crystal	space group	case	theory	remark	result
diffusion of the interstitial C along the coincidence interface of Al3Sc(111) with N-terminated WC-type TaN(0001)	-	periodic interface cell with 1:4 surface cells, 0° between the lattices, TaN strain -1.6% × -1.6%	PBEsol	the same calculation in r2SCAN missed its lab check; an idealized interface	segregation energy of the defect from the Al3Sc lattice interior (negative = trapped at the boundary) -0.08 eV
the gas-phase reaction AlMeCl2(PMe3) → AlMeCl2 + PMe3	-	-	ωB97M-V//PBE0-D3(BJ)	this method missed its lab check	Gibbs energy change on reaction at 500 K and 1 bar 36 kJ mol⁻¹; Gibbs energy change on reaction at 700 K and 1 bar 1 kJ mol⁻¹
gas-phase conversion of SiClI3 to SiI4 via protonolysis by HI with release of HCl	-	-	transition-state theory with Eckart tunneling on ωB97M-V//ωB97X-D3(BJ)	this method missed its lab check on rates	base-10 logarithm of the limiting high-pressure rate constant k∞ in cm³ molecule⁻¹ s⁻¹ at 100 °C -39.3; base-10 logarithm of the limiting high-pressure rate constant k∞ in cm³ molecule⁻¹ s⁻¹ at 200 °C -33.8; base-10 logarithm of the limiting high-pressure rate constant k∞ in cm³ molecule⁻¹ s⁻¹ at 300 °C -30.2; base-10 logarithm of the limiting high-pressure rate constant k∞ in cm³ molecule⁻¹ s⁻¹ at 400 °C -27.7
HfH(NH)F* → HfHF* + NH* on Hf/N-terminated HfN(100)	-	-	optB88-vdW//rev-vdW-DF2	the same calculation in rev-vdW-DF2 missed its lab check	activation barrier relative to the adsorbed reactant 2.31 eV
HfZrO4	Pc	Sr on Hf's site next to W on Hf's site, polar orthorhombic phase, Hf and Zr in alternate (001) planes, charge -2, spin 1, about C1 symmetry, nucleus: Zr with 7 O at 2.04 to 2.25 Å, 3.43 Å from the atom with the most spin	HSE06	-	site spin magnetisation (Voronoi-cell integration) 0.005 electrons; s-orbital spin population in the atom's PAW sphere 0.002 electrons; d-orbital spin population in the atom's PAW sphere 0.003 electrons
gas-phase conversion of SnHCl to SnH2 via protonolysis by H2 with release of HCl	-	-	ωB97M-V//ωB97X-D3(BJ)	-	κ_Eckart (highest TS, 100 °C) 1; κ_Eckart (highest TS, 200 °C) 1; κ_Eckart (highest TS, 300 °C) 1; κ_Eckart (highest TS, 400 °C) 1
Sn at the coincidence-site interface formed by Ru(0001) and WC-structure TaN(0001) with N termination	-	1 solute per 1.01 nm², 16:13 surface unit cell match, twist angle 13.9°, TaN strain 2.2% and 2.2%	r2SCAN	this method missed its lab check; an idealized interface, with no sites tried inside the TaN; the fracture surfaces are metastable	solute-induced change in the work of separation per solute atom in the Rice-Wang model, solute on the Ru side after fracture (negative = embrittling) -2.04 eV; change in the Griffith work of interfacial separation due to the solute (solute on the Ru fracture surface) -0.32 J m-2
hexagonal VN	P-6m2, no. 187	Pd_V defect, chemical potentials bounded by the elemental phases or spontaneous vacancy formation, competing compounds not considered	RPBE on r²SCAN geometries	not checked against measurements	defect formation energy of dissolved Pd, V-rich chemical potentials, bulk Pd reference 5.18 eV; defect formation energy of dissolved Pd, N-rich chemical potentials, bulk Pd reference 3.24 eV
low-density amorphous InGaZnO4 (5.53 g/cm³)	-	In atom (bonded to 4 O; 2.84 Å from the defect) at an O vacancy holding one H (charge -1; as H on metal; the missing O was bonded to 3 In and 1 Zn; nearest metals Zn at 2.1 Å, In at 2.3 Å, In at 2.5 Å, In at 2.5 Å and In at 2.8 Å)	HSE06 on r²SCAN geometries	such values missed their lab check, which had only other elements; a learned potential made the glass; it may ionize in a larger cell; metals trap two of the electrons, and in HSE06 such forms are almost never as stable as charge +1; the sign means little, as η is near 1	¹¹⁵In quadrupole coupling C_Q (eQV_zz/h) -125 MHz
intermediate of the gas-phase reaction Hf(CH3O)(MeCp)2(CH3) + HOSiH2OSiH2OH → Hf(OSiH2OSiH2OH)(CH3O)(MeCp)2 + CH4	-	singlet, whose only reacting bonds are the old H-O and the new H-C, off the path; path: direct proton transfer from the second OH; second reactant: a molecular model of a pair of neighbouring silanols; surface modeled: silica	ωB97X-D3(BJ)	-	Hf-O bond distance (bond that forms during the reaction) 4.01 angstrom; Mayer bond order for the hafnium–oxygen bond established in the course of the reaction 0.03; H-C bond distance (bond that forms during the reaction) 1.10 angstrom; Mayer bond order for the hydrogen–carbon bond established in the course of the reaction 0.98; H-O bond distance (bond that forms during the reaction) 3.27 angstrom; Mayer bond order for the hydrogen–oxygen bond established in the course of the reaction 0.00
shorted PbTiO3-based FeCAP (P4mm phase, (001) orientation) with Au(001) electrodes	-	17-cation-plane film, TiO2-ended, fcc Au epitaxially strained to the film, abrupt interfaces, one polar domain, plane numbering starting at the tail of the polarization	r²SCAN+rVV10	not checked against measurements; the electrode is strained by up to 5.7%	DOS at the Fermi level in cation layer 7 3e-06 per eV per cation; DOS at the Fermi level in cation layer 8 1.2e-06 per eV per cation; DOS at the Fermi level in cation layer 9 3.1e-06 per eV per cation; DOS at the Fermi level in cation layer 10 2e-06 per eV per cation; DOS at the Fermi level in cation layer 11 5.5e-05 per eV per cation; DOS at the Fermi level in cation layer 12 2.5e-05 per eV per cation
h-BN	P63/mmc	Be on B's site next to C on N's site, at the measured lattice, charge 0, spin 1, about C2v symmetry, nucleus: B with 3 N at 1.41 to 1.47 Å, 3.05 Å from the atom with the most spin, mean of 2 alike	HSE06	the ground state is unsure	e²qQ/h for ¹¹B 3.76 MHz; nuclear quadrupole coupling asymmetry η 0.21; site spin magnetisation (Voronoi-cell integration) 0.004 electrons; atomic p spin population ρp (PAW sphere) 0.003 electrons
c-Si	-	C_i-N_Si, net magnetization 0 μB (q = +1), 1 μB (q = 0)	r2SCAN	such energies were too low in their lab check	vertical emission energy for recombination of a conduction band electron with the defect in charge state +1 0.45 eV; vertical photoionization energy for hole emission from charge state +1 0.32 eV
solid In2(C5H9O2)2(C4H9)4 (C5H9O2 has SMILES [O-]CC1CCCO1, C4H9 has SMILES [CH2-]C(C)C)	-	molecular solid, space group P-1, 1 formula unit in the primitive cell, assumed isostructural with the aluminum analog	rev-vdW-DF2	-	mass density 1.459 g/cm^3; lowest optical phonon frequency ω_opt(Γ) 27 cm^-1
gallium zinc oxide (amorphous, 2 Ga per 1 Zn)	-	O atom (neighbours Ga at 1.80 Å (which has 4 O), Ga at 1.81 Å (4 O), Zn at 1.94 Å (4 O); 2.79 Å from the defect) at an O vacancy (charge +2; the missing O was bonded to 2 Ga and 1 Zn; nearest metals Zn at 2.2 Å, Ga at 2.7 Å, Ga at 3.3 Å, Ga at 3.5 Å and Zn at 3.5 Å)	LAK ΔSCF on r²SCAN geometries	not checked against measurements; a learned potential made the glass; without the cell's charged background, about 0.2 eV higher per unit of positive charge	ΔBE(O 1s) relative to the O mean in the defect-free film 0.39 eV
(Y, Mo)-codoped t-HfO2 (P42/nmc) with dopants on 12.5% and 6.25% of cation sites, respectively	-	zero pressure, one Hf26Y4Mo2O64 SQS	LDA	not checked against measurements; the tetragonal cell is distorted, and is tetragonal only on average	theoretical band gap Eg (counting any defect levels) 2.28 eV
cubic NiAl	Pm-3m, no. 221	Sc_Ni defect, chemical potentials bounded by the elemental phases or spontaneous vacancy formation, competing compounds not considered	r2SCAN	not checked against measurements	defect formation energy of dissolved Sc, Ni-rich chemical potentials, bulk Sc reference 2.23 eV; defect formation energy of dissolved Sc, Al-rich chemical potentials, bulk Sc reference 1.18 eV
amorphous Ga2O3	-	reaction Ga-O + NH3 → Ga-NH2 + H-O of one molecule with one Ga-O bond, at one 1.84 Å bond picked as typical, with the attacked Ga bonded to 4 O, and the leaving O to 3 Ga at angles of 114° and 114° to the bond	r²SCAN on r²SCAN+rVV10 geometries	barely checked against measurements; a learned potential made the glass; other bonds change too; probably about 0.2 eV too low, to judge by coupled cluster on molecules; the search is unsure in glasses with a metal; includes the molecule's move from another atom, where it may react more easily; the attacked bond doesn't fully break	reaction barrier measured from the molecule's most stable state beside the bond 2.18 eV
threefold-coordinated Al with a dangling bond (bonded to three N) near Si3N4/Al0.25Ga0.75N interfaces on polar Al0.25Ga0.75N faces	-	0.7 Å into the Al0.25Ga0.75N from interface 1, the metal face, (0001), of Al0.25Ga0.75N against Si3N4, total charge 0, reaction: Al-H → bare Al + H on a nearby anion	HSE06	one path at one site in one model; not checked against measurements	forward barrier height 2.26 eV; reverse barrier 0.10 eV; reaction energy, ΔE 2.16 eV
tellurantimony (Sb2Te3)	-	Br_Te defect, lattice site of multiplicity 3 and Wyckoff letter a, bonded to 6 Sb, bond lengths averaging 3.17 Å	DD-RSH-CAM	-	shortest Br–Sb bond length, q = +1 3.24 angstrom; magnitude of the Br displacement from its lattice site for defect charge +1 0.00 angstrom
amorphous Al2O3 with a surface OH density of 7.2 nm⁻²	-	C atom (bonded to 3 H and N; one of 4 alike) of intact adsorbed Hf(NEtMe)4, coverage 0.45 × 10¹⁴ cm⁻²	PBEsol ΔSCF on r²SCAN+rVV10 geometries	its lab check passed, but had no case like this; one small patch, and a learned potential made the glass; the surface is metastable, as it has a lower form; at best metastable, as a reacted form is lower	C 1s core ionization energy (relative to the vacuum level of the surface with no adsorbate, calibrated using one experimental peak) 290.54 eV
clean InN(000-1)-2×2 with In adatoms	-	reaction Ga(CH3)3(g) → Ga(CH3)2* + CH3* (dissociative adsorption; Ga(CH3)2 goes to the N rest atom and CH3 to the In adatom) at an adatom and the nearest rest atom (bare In and bare N), 1.30 nm² cell	r²SCAN+rVV10	-	ZPE correction to the activation barrier, relative to the adsorbed state -0.01 eV; zero-point vibrational energy (ZPVE) correction to the TS energy, relative to the separated reactants 0.00 eV; ZPE(adsorbed state before reaction) − ZPE(separated reactants) 0.00 eV; ZPE contribution to the overall reaction energy, from the separated reactants to the product 0.02 eV
ZrF3-NHZr(OH)3 + H2O reaction (aq, Zr–N cleavage, cluster model of oxidized Zr nitride surface)	-	hydrolysis in pure H₂O, 3 explicit waters in addition to the reactants	r²SCAN-D4/SMD//B3LYP-D4	this method missed its lab check; includes the metal's uptake of water; the metal may hold too few waters; forms with a further bridge, which can be much lower, were left out	activation free energy ΔG‡ for breaking the Zr-N bond at 25 °C (referenced to infinitely separated reactants) -115.1 kJ mol⁻¹
single Sb adatom on uncoated AlN(10-10)	-	-	transition-state theory on rev-vdW-DF2 with r²SCAN+rVV10's prefactor	the same calculation in r2SCAN+rVV10 missed its lab check on barriers	rate constant k_hop(25 °C) per path, easiest direction 300 s⁻¹; rate constant k_hop(100 °C) per path, easiest direction 29000 s⁻¹; rate constant k_hop(250 °C) per path, easiest direction 5.4e+06 s⁻¹; rate constant k_hop(400 °C) per path, easiest direction 9.7e+07 s⁻¹
cubic In3AlAs4	P-43m, no. 215	Ar_i defect, alloy with ordered site occupancies	r²SCAN+rVV10	-	shortest Ar–In bond length, q = +2 2.81 angstrom
Mn atom replacing Mo at the coincident-lattice interface between tetragonal MoSi2(110) and the Si-terminated (111) face of 3C-SiC	-	Mo-site substitutional solute 1.4 Å off the interface plane, 1 solute per 0.71 nm², 4:9 surface-cell ratio, 0.1° in-plane rotation, SiC under -2% and -2.3% strain	r2SCAN	not checked against measurements; an idealized interface, with no sites tried inside the SiC	segregation energy relative to a substitutional site in bulk MoSi2 (negative = favorable segregation) -1.23 eV
the reaction CoCp(CO)2* → CoCp(CO)* + CO* on Si-terminated CoSi2(111) precovered with 6.1 Co per nm²	-	1.49 nm² cell	rev-vdW-DF2	-	length of the breaking Co-C bond in the transition state 2.88 angstrom; magnitude of the imaginary vibrational wavenumber at the saddle point, slab kept rigid 77 cm^-1; Q_ads^TS (Bader, net) -0.35 e; zero-point vibrational energy correction to the forward reaction barrier 0.00 eV
m-ZrO2	-	Cu_Zr defect, net magnetization 0 μB (q = -1), 1 μB (q = -2)	HISS	the spin is unsure; such values missed their lab check	vertical emission energy for recombination of a conduction band electron with the defect in charge state -1 3.15 eV; E_opt (vertical), electron photoionization to the conduction band from charge -2 5.73 eV
the second intermediate in the aqueous cleavage of the Si-Ge bond of Si(OH)3-GeH3 (a cluster model of SiGe) by water (helped by H3PO4)	-	3 further explicit waters, etchant at 1 mol/L, associative path; at this point: with the bond broken and a new group on the center	B3LYP-D4/C-PCM	-	Si–Ge_LG distance (LG: leaving group) 4.154 angstrom
near-interfacial In DB backed by one O and two P in the Al2O3/InP(001) heterostructure (In-terminated substrate)	-	0.5 Å into the InP from interface 1, the upper cation-terminated (001) face of InP against Al2O3, total charge -1, reaction: In-H + H in a bond of the channel → bare In + H2	r2SCAN	one path at one site in one model; the bonds that change differ from those named; only H's modes are counted, with one too many at the saddle; not checked against measurements	ZPE(TS) − ZPE(initial state), H isotope -0.112 eV; zero-point energy contribution to the forward reaction barrier for deuterium -0.080 eV; ZPE correction to the reverse activation energy (H) -0.056 eV; change in reverse barrier height due to zero-point energy, D case -0.040 eV; ΔE_ZPE (reaction, H) -0.056 eV; ZPE(final state) − ZPE(initial state), D isotope -0.040 eV
indium gallium oxide (amorphous, 3 In per 1 Ga)	-	H atom (of a hydroxyl; nearest O at 0.973 and 1.98 Å; its O has Ga at 2.05 Å (which has 6 O), In at 2.15 Å (6 O)) at interstitial H (charge +1; as a hydroxyl; nearest metals Ga at 2.2 Å, In at 2.6 Å, In at 3.0 Å, Ga at 3.1 Å and In at 3.2 Å)	LAK on r²SCAN geometries	such values missed their lab check, which had only other elements; a learned potential made the glass	nuclear quadrupole coupling constant C_Q of ²H 0.274 MHz; asymmetry parameter of the nuclear quadrupole interaction 0.07
polar orthorhombic HfO2	Pca21, no. 29	Mg_Hf defect, total spin moment of 1 μB in the +1 charge state and 0 μB in the 0 charge state, with a metastable structure in the 0 charge state	HISS	the same atoms are lower as another defect; such barriers missed their lab check, and real ones can be far lower	classical activation energy for hole capture at charge 0, from the CC diagram 0.00 eV; Marcus activation energy for hole capture by the defect in charge state 0 0.00 eV